Calculations on PdPS [Pbcn] with r2SCAN+rVV10 yield an isochoric specific heat capacity (298 K) of 0.376 J/g·K.
With r2SCAN, we obtain for NiFeSe4 [P21/c] an isochoric specific heat capacity (298 K) of 0.323 J/g·K.